DFT results

At the r²SCAN level, hafnium selenide (HfSe) in No. 194 shows a formation energy of -1.20 eV atom⁻¹. According to PBEsol, CdCu2GeSeTe3 in No. 8 has a formation energy of -0.17 eV atom⁻¹. According to PET-OMat-S (machine-learned potential), SrInSn intermetallic in No. 186 has a formation energy of -0.46 eV atom⁻¹. At the PET-OMat-S (machine-learned potential) level, magnesium yttrium nitride (MgY3N) in No. 47 shows a formation energy of -0.70 eV atom⁻¹. At the HSE06 level, BaBi2O3S3 in No. 8 shows a formation energy of -0.82 eV atom⁻¹. According to PET-OMat-S (machine-learned potential), gold tin antimonide (AuSn2Sb) in No. 166 has a formation energy of -0.10 eV atom⁻¹. At the PBEsol level, ZrTi2CuO in I4/mcm shows a formation energy of -1.21 eV atom⁻¹. According to LDA, lanthanum silver arsenide (LaAgAs) in No. 187 has a formation energy of -0.84 eV atom⁻¹. According to MACE-MPA-0 (machine-learned potential), AgCa2CuLa2P4 in No. 8 has a formation energy of -1.03 eV atom⁻¹. At the PET-OMAD-S (machine-learned potential) level, CHfNTa in No. 160 shows a formation energy of -1.27 eV atom⁻¹. According to r²SCAN, Sc2Al3 intermetallic in No. 83 has a formation energy of -0.46 eV atom⁻¹. At the r²SCAN level, La6N2O2S3Se in No. 8 shows a formation energy of -2.64 eV atom⁻¹.